Relaxed structures from a DFT study of the ligand transfer F* + In(CH3)3 → CH3* + InF(CH3)2, which hands CH3 to a top Zr atom (originally bonded to 6 F) on β-ZrF4(100)

They can include metastable forms and reference structures, such as a clean host or a free molecule. Learned potentials proposed many of the starting structures, and made any amorphous part.

A slab (C3F128H9InZr32), relaxed in r2SCAN+rVV10 with the first 54 atoms held:
173
Lattice="12.5928 0 0 3.1541 12.1914 0 0 0 30" pbc="T T F"
F 8.293 0.229 6.013
F 3.203 1.425 6
F 3.574 6.325 6.014
F 11.076 7.521 6
F 10.513 4.226 6.604
F 6.764 6.041 6.618
F 5.794 10.322 6.604
F 14.638 12.137 6.617
F 1.495 4.386 6.896
F 9.369 10.482 6.896
F 5.878 0.895 7.079
F 13.751 6.991 7.079
F 4.005 3.724 7.285
F 11.879 9.819 7.285
Zr 4.113 1.719 7.613
Zr 2.83 5.574 7.57
Zr 11.987 7.815 7.613
Zr 10.704 11.67 7.57
F 10.845 2.102 8.087
F 6.126 8.197 8.088
F 8.74 5.354 8.188
F 4.021 11.45 8.188
F 11.486 5.972 8.32
F 6.767 12.068 8.32
F 4.787 5.819 8.4
F 12.66 11.915 8.4
Zr 11.532 0.152 8.48
Zr 10.416 4.125 8.471
Zr 6.812 6.248 8.48
Zr 5.697 10.221 8.471
F 7.436 0.999 9.049
F 2.662 2.151 9
F 2.717 7.094 9.049
F 10.536 8.247 9.001
F 0.376 1.393 9.327
F 5.309 2.244 9.284
F 8.855 3.015 9.265
F 12.305 3.808 9.312
F 6.688 4.335 9.289
F 8.249 7.488 9.327
F 13.182 8.34 9.285
F 4.135 9.111 9.265
F 7.586 9.904 9.312
F 14.561 10.431 9.289
F 2.225 4.56 9.396
F 10.1 10.656 9.396
F 10.72 0.757 10.428
Zr 7.088 2.545 10.386
Zr 1.327 2.974 10.4
F 10.132 5.055 10.414
F 6.001 6.853 10.428
Zr 2.369 8.641 10.386
Zr 9.201 9.069 10.4
F 5.413 11.15 10.414
F 6.195 0.957 11.437
F 14.089 7.049 11.445
F 9.709 7.282 11.446
F 1.833 1.198 11.452
F 8.638 1.643 11.501
F 3.101 3.344 11.487
F 8.028 4.05 11.475
F 3.922 7.739 11.48
F 10.957 9.437 11.496
F 13.492 9.584 11.543
F 3.31 10.152 11.457
F 8.663 10.744 11.53
F 12.278 2.461 11.564
F 5.622 3.467 11.557
F 13.401 4.637 11.552
F 7.572 8.549 11.566
Zr 9.385 5.392 12.346
Zr 4.662 11.485 12.341
F 12.21 0.097 12.361
Zr 10.61 1.464 12.369
F 10.288 3.486 12.389
F 7.496 6.188 12.377
Zr 5.887 7.561 12.366
F 5.582 9.584 12.367
F 5.094 5.679 12.742
F 11.389 5.677 12.776
F 6.667 11.787 12.782
F 12.958 11.793 12.762
F 2.699 5.193 13.131
F 12.473 7.882 13.125
F 10.558 11.267 13.127
F 4.609 1.792 13.197
Zr 4.293 3.819 13.167
Zr 13.402 5.995 13.167
Zr 12.18 9.91 13.17
Zr 8.681 12.077 13.152
F 6.927 1.274 13.922
F 1.494 0.649 13.973
F 9.32 1.81 14.012
F 2.633 2.86 14.016
F 9.388 6.753 13.963
F 2.164 7.355 13.996
F 4.568 7.878 13.953
F 14.095 9.743 14.05
F 8.368 10.123 14.01
F 3.921 10.422 13.999
F 11.817 1.857 14.083
F 6.238 3.674 14.053
F 13.083 4.081 14.066
F 8.652 4.332 14.064
F 7.084 7.968 14.075
F 10.55 8.923 14.056
F 4.926 0.147 15.105
Zr 0.976 2.307 15.145
Zr 7.792 2.718 15.097
F 4.174 4.596 15.113
F 12.704 6.334 15.108
Zr 8.854 8.412 15.128
Zr 3.113 8.84 15.132
F 12.023 10.688 15.094
F 4.917 9.21 16.092
F 8.194 0.957 16.206
F 2.686 1.488 16.162
F 6.022 2.202 16.156
F 8.055 6.753 16.169
F 3.502 7.026 16.182
F 13.94 8.35 16.245
F 9.754 10.015 16.239
F 0.322 0.729 16.347
F 9.529 3.141 16.252
F 1.895 3.883 16.283
F 10.465 7.554 16.264
F 12.156 3.097 16.419
F 2.739 10.378 16.411
F 7.348 4.202 16.529
F 7.469 9.138 16.481
Zr 3.347 5.14 17.04
Zr 12.386 7.257 17.048
Zr 11.234 11.234 17.049
Zr 4.501 1.103 17.052
F 6.745 11.456 17.144
F 13.244 11.685 17.107
F 11.52 5.369 17.179
F 5.395 5.728 17.218
F 4.128 3.218 17.375
F 14.094 6.073 17.412
F 11.932 9.286 17.389
F 9.369 12.177 17.469
Zr 10.689 3.599 17.906
Zr 7.315 5.759 17.879
Zr 5.989 9.582 17.938
Zr 15.164 11.842 17.981
F 11.062 1.552 18.05
F 9.277 5.287 18.098
F 4.492 11.022 18.155
F 7.077 7.654 18.466
F 4.611 8.421 18.587
F 4.224 1.147 18.92
F 3.449 5.236 18.919
F 12.202 7.187 18.926
F 11.354 11.374 18.923
F 9.359 3.041 19.162
F 14.478 10.546 19.176
H 0.763 1.64 19.277
F 12.085 3.812 19.321
F 6.916 4.928 19.52
F 6.841 10.131 19.536
C 0.293 0.805 19.803
H 11.908 0.997 20.252
H 0.978 0.229 20.418
H 2.884 2.875 20.567
H 2.413 4.533 20.992
In 12.885 2.912 21.296
C 2.333 3.487 21.28
H 10.212 2.748 21.44
C 10.969 2.812 22.22
H 2.757 3.353 22.274
H 10.791 3.697 22.828
H 10.912 1.926 22.852

A slab (C3F128H9InZr32), relaxed in r2SCAN+rVV10 with the first 54 atoms held:
173
Lattice="12.5928 0 0 3.1541 12.1914 0 0 0 30" pbc="T T F"
F 8.293 0.229 6.013
F 3.203 1.425 6
F 3.574 6.325 6.014
F 11.076 7.521 6
F 10.513 4.226 6.604
F 6.764 6.041 6.618
F 5.794 10.322 6.604
F 14.638 12.137 6.617
F 1.495 4.386 6.896
F 9.369 10.482 6.896
F 5.878 0.895 7.079
F 13.751 6.991 7.079
F 4.005 3.724 7.285
F 11.879 9.819 7.285
Zr 4.113 1.719 7.613
Zr 2.83 5.574 7.57
Zr 11.987 7.815 7.613
Zr 10.704 11.67 7.57
F 10.845 2.102 8.087
F 6.126 8.197 8.088
F 8.74 5.354 8.188
F 4.021 11.45 8.188
F 11.486 5.972 8.32
F 6.767 12.068 8.32
F 4.787 5.819 8.4
F 12.66 11.915 8.4
Zr 11.532 0.152 8.48
Zr 10.416 4.125 8.471
Zr 6.812 6.248 8.48
Zr 5.697 10.221 8.471
F 7.436 0.999 9.049
F 2.662 2.151 9
F 2.717 7.094 9.049
F 10.536 8.247 9.001
F 0.376 1.393 9.327
F 5.309 2.244 9.284
F 8.855 3.015 9.265
F 12.305 3.808 9.312
F 6.688 4.335 9.289
F 8.249 7.488 9.327
F 13.182 8.34 9.285
F 4.135 9.111 9.265
F 7.586 9.904 9.312
F 14.561 10.431 9.289
F 2.225 4.56 9.396
F 10.1 10.656 9.396
F 10.72 0.757 10.428
Zr 7.088 2.545 10.386
Zr 1.327 2.974 10.4
F 10.132 5.055 10.414
F 6.001 6.853 10.428
Zr 2.369 8.641 10.386
Zr 9.201 9.069 10.4
F 5.413 11.15 10.414
F 6.204 0.954 11.438
F 1.832 1.193 11.447
F 14.08 7.048 11.438
F 9.706 7.288 11.448
F 8.639 1.643 11.49
F 3.09 3.342 11.5
F 8.029 4.055 11.461
F 13.39 4.643 11.54
F 3.92 7.741 11.493
F 10.963 9.437 11.498
F 3.309 10.153 11.459
F 8.671 10.739 11.54
F 12.281 2.46 11.566
F 5.624 3.475 11.558
F 7.564 8.555 11.565
F 13.496 9.571 11.554
Zr 9.381 5.391 12.345
Zr 4.662 11.486 12.343
F 12.212 0.098 12.367
Zr 10.606 1.465 12.367
F 10.29 3.488 12.387
F 7.492 6.193 12.366
Zr 5.89 7.561 12.366
F 5.573 9.582 12.384
F 5.086 5.687 12.746
F 12.962 11.782 12.749
F 11.386 5.682 12.777
F 6.668 11.78 12.775
F 2.686 5.173 13.137
F 10.562 11.273 13.133
F 4.604 1.789 13.16
Zr 4.302 3.819 13.177
Zr 13.4 5.989 13.154
F 12.476 7.883 13.154
Zr 12.175 9.913 13.175
Zr 8.682 12.084 13.156
F 2.193 7.359 13.95
F 1.507 0.663 13.962
F 6.908 1.268 13.953
F 9.3 1.792 13.981
F 13.077 4.04 14.034
F 8.618 4.339 14.022
F 9.38 6.758 13.966
F 4.589 7.884 13.984
F 8.364 10.137 14.035
F 3.904 10.427 14.016
F 11.803 1.86 14.085
F 2.667 2.845 14.058
F 6.223 3.661 14.07
F 7.087 7.954 14.085
F 10.541 8.941 14.058
F 14.094 9.745 14.064
F 4.87 0.177 15.097
Zr 0.973 2.315 15.133
Zr 7.817 2.726 15.121
F 4.168 4.621 15.11
F 12.753 6.281 15.095
Zr 8.848 8.409 15.14
Zr 3.101 8.813 15.114
F 12.038 10.718 15.106
F 9.582 3.192 16.123
F 4.849 9.285 16.14
F 0.231 0.65 16.22
F 8.203 0.953 16.198
F 2.599 1.478 16.235
F 6.041 2.202 16.191
F 8.117 6.763 16.246
F 3.502 7.037 16.2
F 10.489 7.575 16.231
F 13.932 8.3 16.203
F 1.868 3.909 16.252
F 9.747 9.998 16.261
F 12.161 3.019 16.489
F 7.359 4.223 16.521
F 7.433 9.135 16.477
F 15.228 10.35 16.457
Zr 4.487 1.115 17.043
Zr 12.368 7.215 17.047
Zr 11.216 11.239 17.045
Zr 3.338 5.135 17.052
F 11.446 5.357 17.124
F 6.697 11.458 17.128
F 13.269 11.853 17.135
F 5.396 5.71 17.201
F 4.099 3.204 17.341
F 11.985 9.313 17.346
F 14.081 6.062 17.438
F 9.358 12.15 17.436
Zr 7.303 5.732 17.914
Zr 15.165 11.824 17.87
Zr 10.712 3.524 17.959
Zr 5.991 9.619 17.964
F 9.219 5.122 18.24
F 4.468 11.224 18.261
F 6.944 7.647 18.448
F 11.667 1.52 18.455
F 9.226 2.521 18.614
F 4.509 8.626 18.642
F 4.285 1.118 18.905
F 3.466 5.215 18.919
F 12.152 7.218 18.908
F 11.386 11.355 18.908
F 14.534 10.732 19.297
F 11.647 4.04 19.504
F 6.791 4.911 19.519
F 6.913 10.161 19.509
H 12.028 9.33 20.701
H 9.793 0.953 20.796
H 11.483 1.273 21.256
C 10.566 0.753 21.541
H 3.625 9.18 21.502
C 12.317 9.469 21.745
In 14.028 10.797 21.79
H 4.201 10.818 21.88
C 3.453 10.062 22.123
H 12.542 8.492 22.171
H 11.467 9.905 22.271
H 10.228 1.19 22.484
H 3.599 9.767 23.163

A slab (C3F128H9InZr32), relaxed in r2SCAN+rVV10 with the first 54 atoms held:
173
Lattice="12.5928 0 0 3.1541 12.1914 0 0 0 30" pbc="T T F"
F 8.293 0.229 6.013
F 3.203 1.425 6
F 3.574 6.325 6.014
F 11.076 7.521 6
F 10.513 4.226 6.604
F 6.764 6.041 6.618
F 5.794 10.322 6.604
F 14.638 12.137 6.617
F 1.495 4.386 6.896
F 9.369 10.482 6.896
F 5.878 0.895 7.079
F 13.751 6.991 7.079
F 4.005 3.724 7.285
F 11.879 9.819 7.285
Zr 4.113 1.719 7.613
Zr 2.83 5.574 7.57
Zr 11.987 7.815 7.613
Zr 10.704 11.67 7.57
F 10.845 2.102 8.087
F 6.126 8.197 8.088
F 8.74 5.354 8.188
F 4.021 11.45 8.188
F 11.486 5.972 8.32
F 6.767 12.068 8.32
F 4.787 5.819 8.4
F 12.66 11.915 8.4
Zr 11.532 0.152 8.48
Zr 10.416 4.125 8.471
Zr 6.812 6.248 8.48
Zr 5.697 10.221 8.471
F 7.436 0.999 9.049
F 2.662 2.151 9
F 2.717 7.094 9.049
F 10.536 8.247 9.001
F 0.376 1.393 9.327
F 5.309 2.244 9.284
F 8.855 3.015 9.265
F 12.305 3.808 9.312
F 6.688 4.335 9.289
F 8.249 7.488 9.327
F 13.182 8.34 9.285
F 4.135 9.111 9.265
F 7.586 9.904 9.312
F 14.561 10.431 9.289
F 2.225 4.56 9.396
F 10.1 10.656 9.396
F 10.72 0.757 10.428
Zr 7.088 2.545 10.386
Zr 1.327 2.974 10.4
F 10.132 5.055 10.414
F 6.001 6.853 10.428
Zr 2.369 8.641 10.386
Zr 9.201 9.069 10.4
F 5.413 11.15 10.414
F 6.196 0.951 11.433
F 9.716 7.288 11.443
F 1.827 1.192 11.459
F 8.64 1.644 11.491
F 3.098 3.326 11.483
F 8.028 4.058 11.456
F 14.098 7.05 11.457
F 3.923 7.74 11.48
F 10.951 9.447 11.514
F 13.482 9.582 11.531
F 3.306 10.155 11.46
F 8.675 10.747 11.534
F 12.281 2.459 11.567
F 5.623 3.458 11.567
F 13.386 4.637 11.551
F 7.572 8.554 11.567
Zr 9.383 5.395 12.335
F 12.208 0.097 12.378
Zr 10.611 1.465 12.37
F 10.291 3.489 12.384
F 7.499 6.199 12.361
Zr 5.885 7.558 12.366
F 5.576 9.579 12.368
Zr 4.663 11.486 12.351
F 5.096 5.675 12.736
F 11.386 5.679 12.777
F 6.666 11.776 12.799
F 12.957 11.784 12.751
F 2.696 5.184 13.079
F 12.49 7.875 13.123
F 4.588 1.785 13.19
Zr 4.282 3.814 13.17
Zr 13.398 5.982 13.169
Zr 12.191 9.905 13.171
F 10.562 11.261 13.183
Zr 8.689 12.084 13.152
F 6.921 1.304 13.898
F 1.481 0.649 13.998
F 9.316 1.804 13.98
F 2.623 2.862 14.046
F 8.605 4.349 14.006
F 9.388 6.76 13.962
F 4.556 7.865 13.953
F 14.128 9.708 14.011
F 8.372 10.105 13.997
F 3.932 10.42 14.006
F 11.819 1.871 14.1
F 6.198 3.681 14.081
F 13.094 4.1 14.102
F 2.155 7.285 14.067
F 7.076 7.958 14.083
F 10.585 8.911 14.09
F 4.946 0.144 15.104
Zr 7.81 2.741 15.094
F 4.128 4.647 15.097
F 12.619 6.342 15.123
Zr 8.852 8.411 15.124
Zr 3.121 8.833 15.137
F 12.097 10.686 15.111
Zr 0.96 2.294 15.193
F 9.567 3.229 16.104
F 4.94 9.228 16.08
F 8.217 0.959 16.154
F 2.685 1.469 16.177
F 6.055 2.199 16.167
F 8.066 6.761 16.191
F 3.507 7.07 16.249
F 13.891 8.349 16.202
F 9.768 10.036 16.203
F 1.885 3.856 16.32
F 10.449 7.551 16.301
F 0.299 0.736 16.425
F 2.728 10.343 16.415
F 12.122 3.129 16.455
F 7.344 4.229 16.506
F 7.491 9.152 16.485
Zr 4.521 1.12 17.048
Zr 3.342 5.135 17.04
Zr 12.38 7.253 17.017
Zr 11.239 11.259 17.014
F 6.772 11.463 17.15
F 5.377 5.716 17.219
F 13.242 11.806 17.171
F 4.145 3.224 17.341
F 11.528 5.436 17.368
F 14.084 6.073 17.36
F 11.903 9.286 17.372
F 9.397 12.177 17.45
Zr 7.302 5.744 17.889
Zr 6.002 9.613 17.924
Zr 10.64 3.525 17.957
Zr 15.141 11.786 18.048
F 4.509 11.088 18.148
F 9.233 5.237 18.197
F 11.342 1.573 18.289
F 7.015 7.652 18.44
F 9.024 2.715 18.6
F 4.571 8.515 18.585
F 14.289 10.102 18.843
F 4.31 1.154 18.915
F 3.405 5.2 18.921
F 11.357 11.346 18.897
F 12.577 7.449 18.978
F 6.817 4.965 19.531
F 6.881 10.115 19.524
F 11.489 3.963 19.593
H 3.181 7.402 19.98
C 15.55 12.136 20.197
H 0.474 0.801 20.33
In 13.586 8.842 20.561
H 10.994 9.545 20.648
H 11.45 0.191 20.697
H 3.411 11.267 20.682
C 2.718 7.677 20.92
C 11.833 9.777 21.299
H 11.963 10.856 21.33
H 2.428 6.779 21.465
H 3.428 8.251 21.515
H 11.64 9.398 22.302

A slab (C3F128H9InZr32), relaxed in r2SCAN+rVV10 with the first 54 atoms held:
173
Lattice="12.5928 0 0 3.1541 12.1914 0 0 0 30" pbc="T T F"
F 8.293 0.229 6.013
F 3.203 1.425 6
F 3.574 6.325 6.014
F 11.076 7.521 6
F 10.513 4.226 6.604
F 6.764 6.041 6.618
F 5.794 10.322 6.604
F 14.638 12.137 6.617
F 1.495 4.386 6.896
F 9.369 10.482 6.896
F 5.878 0.895 7.079
F 13.751 6.991 7.079
F 4.005 3.724 7.285
F 11.879 9.819 7.285
Zr 4.113 1.719 7.613
Zr 2.83 5.574 7.57
Zr 11.987 7.815 7.613
Zr 10.704 11.67 7.57
F 10.845 2.102 8.087
F 6.126 8.197 8.088
F 8.74 5.354 8.188
F 4.021 11.45 8.188
F 11.486 5.972 8.32
F 6.767 12.068 8.32
F 4.787 5.819 8.4
F 12.66 11.915 8.4
Zr 11.532 0.152 8.48
Zr 10.416 4.125 8.471
Zr 6.812 6.248 8.48
Zr 5.697 10.221 8.471
F 7.436 0.999 9.049
F 2.662 2.151 9
F 2.717 7.094 9.049
F 10.536 8.247 9.001
F 0.376 1.393 9.327
F 5.309 2.244 9.284
F 8.855 3.015 9.265
F 12.305 3.808 9.312
F 6.688 4.335 9.289
F 8.249 7.488 9.327
F 13.182 8.34 9.285
F 4.135 9.111 9.265
F 7.586 9.904 9.312
F 14.561 10.431 9.289
F 2.225 4.56 9.396
F 10.1 10.656 9.396
F 10.72 0.757 10.428
Zr 7.088 2.545 10.386
Zr 1.327 2.974 10.4
F 10.132 5.055 10.414
F 6.001 6.853 10.428
Zr 2.369 8.641 10.386
Zr 9.201 9.069 10.4
F 5.413 11.15 10.414
F 1.833 1.196 11.44
F 14.096 7.049 11.447
F 9.706 7.284 11.446
F 6.199 0.962 11.452
F 8.638 1.644 11.496
F 3.105 3.343 11.482
F 8.027 4.054 11.465
F 3.925 7.739 11.482
F 10.955 9.432 11.506
F 3.31 10.15 11.46
F 8.665 10.746 11.528
F 12.277 2.462 11.56
F 5.623 3.47 11.561
F 13.403 4.636 11.556
F 7.565 8.555 11.564
F 13.496 9.582 11.551
Zr 9.384 5.391 12.342
Zr 4.662 11.487 12.342
F 12.208 0.097 12.363
Zr 10.61 1.464 12.367
F 10.285 3.486 12.392
F 7.499 6.195 12.367
Zr 5.886 7.564 12.369
F 5.577 9.587 12.382
F 5.105 5.682 12.76
F 11.389 5.682 12.769
F 6.672 11.782 12.776
F 12.958 11.787 12.754
F 2.705 5.204 13.12
F 12.478 7.883 13.117
F 10.556 11.255 13.128
F 4.612 1.789 13.21
Zr 4.293 3.819 13.165
Zr 13.403 5.997 13.168
Zr 12.179 9.912 13.177
Zr 8.679 12.07 13.157
F 1.51 0.664 13.942
F 6.927 1.243 13.958
F 9.307 1.791 13.996
F 2.628 2.874 13.996
F 8.622 4.332 14.038
F 9.391 6.753 13.964
F 2.159 7.353 14.023
F 4.558 7.892 13.959
F 8.382 10.103 14.006
F 3.906 10.433 14.013
F 11.815 1.879 14.073
F 6.235 3.654 14.064
F 13.078 4.102 14.076
F 7.08 7.96 14.079
F 10.579 8.916 14.1
F 14.085 9.741 14.076
F 4.915 0.124 15.109
Zr 0.983 2.312 15.14
Zr 7.798 2.71 15.099
F 4.173 4.596 15.111
F 12.68 6.346 15.108
Zr 8.853 8.397 15.138
Zr 3.11 8.845 15.149
F 12.028 10.733 15.102
F 2.71 1.494 16.134
F 9.596 3.192 16.117
F 4.901 9.23 16.11
F 6.036 2.189 16.165
F 8.04 6.739 16.172
F 3.52 7.031 16.197
F 9.751 10.002 16.248
F 0.351 0.721 16.254
F 8.255 0.974 16.257
F 1.904 3.882 16.277
F 10.444 7.523 16.29
F 13.95 8.346 16.273
F 12.169 3.075 16.458
F 7.46 9.137 16.476
F 2.716 10.4 16.453
F 7.394 4.173 16.56
Zr 3.356 5.135 17.045
Zr 12.381 7.24 17.048
Zr 4.501 1.1 17.052
Zr 11.224 11.227 17.054
F 11.539 5.343 17.222
F 5.414 5.7 17.221
F 6.726 11.459 17.172
F 13.259 11.582 17.227
F 4.132 3.212 17.376
F 14.101 6.065 17.4
F 11.919 9.267 17.366
F 9.375 12.169 17.444
Zr 10.633 3.566 17.861
Zr 7.33 5.74 17.9
F 11.005 1.516 18.047
Zr 5.999 9.564 17.954
Zr 15.19 11.866 17.99
F 9.303 5.319 18.143
F 4.469 10.961 18.194
F 7.103 7.645 18.466
F 4.636 8.377 18.595
F 9.091 2.951 18.822
F 4.288 1.143 18.926
F 3.447 5.226 18.924
F 12.253 7.21 18.933
F 11.288 11.301 18.938
F 0.476 0.894 19.256
H 14.332 9.569 19.272
F 11.864 3.699 19.421
F 6.861 10.112 19.546
F 6.9 4.957 19.556
C 14.519 10.583 19.648
H 13.574 10.942 20.071
H 2.757 2.573 20.298
H 15.262 10.5 20.446
H 10.267 1.426 20.77
H 2.092 4.155 20.768
In 12.789 2.282 20.964
C 2.141 3.099 21.026
C 10.926 1.527 21.632
H 2.58 2.988 22.016
H 11.059 0.554 22.102
H 10.471 2.212 22.346

A slab (CF127H3Zr32), relaxed in r2SCAN+rVV10 with the first 54 atoms held:
163
Lattice="12.5928 0 0 3.1541 12.1914 0 0 0 30" pbc="T T F"
F 8.293 0.229 6.014
F 3.203 1.425 6
F 3.574 6.325 6.014
F 11.076 7.521 6
F 10.513 4.226 6.604
F 6.764 6.041 6.618
F 5.794 10.322 6.604
F 14.638 12.137 6.618
F 1.495 4.386 6.896
F 9.369 10.482 6.896
F 5.878 0.895 7.079
F 13.751 6.991 7.079
F 4.005 3.724 7.285
F 11.879 9.819 7.285
Zr 4.113 1.719 7.613
Zr 2.83 5.574 7.57
Zr 11.987 7.815 7.613
Zr 10.704 11.67 7.57
F 10.845 2.102 8.087
F 6.126 8.197 8.088
F 8.74 5.354 8.188
F 4.021 11.45 8.188
F 11.486 5.972 8.32
F 6.767 12.068 8.32
F 4.787 5.819 8.4
F 12.66 11.915 8.4
Zr 11.532 0.152 8.48
Zr 10.416 4.125 8.471
Zr 6.812 6.248 8.48
Zr 5.697 10.221 8.471
F 7.436 0.999 9.049
F 2.662 2.151 9
F 2.717 7.094 9.049
F 10.536 8.247 9.001
F 0.376 1.393 9.327
F 5.309 2.244 9.284
F 8.855 3.015 9.265
F 12.305 3.808 9.312
F 6.688 4.335 9.289
F 8.249 7.488 9.327
F 13.182 8.34 9.285
F 4.135 9.111 9.265
F 7.586 9.904 9.312
F 14.561 10.431 9.289
F 2.225 4.56 9.396
F 10.1 10.656 9.396
F 10.72 0.757 10.428
Zr 7.088 2.545 10.386
Zr 1.327 2.974 10.4
F 10.132 5.055 10.414
F 6.001 6.853 10.428
Zr 2.369 8.641 10.386
Zr 9.201 9.069 10.4
F 5.413 11.15 10.414
F 6.185 0.964 11.445
F 14.088 7.044 11.428
F 9.706 7.29 11.444
F 1.835 1.195 11.455
F 8.636 1.639 11.493
F 3.116 3.346 11.461
F 8.03 4.053 11.459
F 13.395 4.632 11.548
F 3.923 7.739 11.489
F 10.954 9.442 11.512
F 3.315 10.148 11.459
F 8.67 10.748 11.531
F 12.283 2.457 11.572
F 5.628 3.466 11.568
F 7.56 8.559 11.562
F 13.501 9.579 11.558
Zr 9.381 5.391 12.34
Zr 4.662 11.484 12.347
F 12.209 0.092 12.357
Zr 10.608 1.462 12.368
F 10.291 3.484 12.388
F 7.497 6.196 12.355
Zr 5.887 7.561 12.366
F 5.575 9.586 12.396
F 5.1 5.684 12.758
F 11.384 5.685 12.756
F 6.67 11.784 12.796
F 12.96 11.782 12.752
F 2.698 5.205 13.104
Zr 13.396 5.996 13.149
F 12.472 7.884 13.104
F 10.559 11.263 13.149
F 4.596 1.79 13.235
Zr 4.292 3.819 13.164
Zr 12.176 9.913 13.185
Zr 8.687 12.08 13.158
F 6.931 1.283 13.92
F 2.572 2.879 13.919
F 1.485 0.634 13.976
F 9.319 1.79 13.99
F 8.616 4.34 14.016
F 9.387 6.764 13.958
F 2.17 7.36 13.971
F 4.569 7.883 13.975
F 8.374 10.092 13.991
F 3.883 10.418 14.016
F 11.822 1.838 14.095
F 6.218 3.672 14.076
F 13.053 4.1 14.071
F 7.072 7.94 14.081
F 10.583 8.928 14.114
F 14.076 9.737 14.086
F 4.992 0.106 15.121
Zr 0.991 2.327 15.123
Zr 7.813 2.725 15.11
F 4.125 4.565 15.108
F 12.697 6.346 15.077
Zr 8.84 8.401 15.135
Zr 3.097 8.81 15.127
F 12.043 10.748 15.12
F 2.797 1.529 16.017
F 9.569 3.195 16.111
F 4.848 9.264 16.132
F 8.221 0.941 16.214
F 6.054 2.194 16.182
F 8.068 6.752 16.205
F 3.504 7.016 16.19
F 13.951 8.301 16.245
F 1.884 3.851 16.288
F 10.433 7.567 16.284
F 9.719 10.018 16.252
F 0.487 0.77 16.401
F 12.124 3.055 16.421
F 7.356 4.215 16.523
F 7.426 9.137 16.461
F 15.228 10.365 16.469
Zr 4.508 1.113 17.045
Zr 12.356 7.218 17.034
Zr 3.34 5.123 17.064
F 11.443 5.368 17.115
Zr 11.185 11.226 17.053
F 6.703 11.468 17.099
F 5.387 5.704 17.196
F 11.96 9.291 17.312
F 13.237 11.742 17.291
F 4.134 3.215 17.389
F 14.068 6.032 17.391
F 9.365 12.17 17.492
Zr 10.697 3.541 17.927
Zr 7.301 5.735 17.902
Zr 5.99 9.622 17.947
Zr 15.168 11.846 17.895
F 9.225 5.177 18.216
F 4.488 11.152 18.21
F 11.559 1.572 18.373
F 6.971 7.65 18.437
F 9.175 2.612 18.625
F 4.537 8.583 18.64
F 4.197 1.112 18.898
F 3.441 5.242 18.931
F 12.211 7.225 18.906
F 11.292 11.229 18.931
F 11.633 4.054 19.482
F 6.791 4.926 19.517
F 6.921 10.159 19.494
H 14.923 10.039 19.883
C 14.83 11.135 19.918
H 13.809 11.388 20.226
H 15.533 11.496 20.673
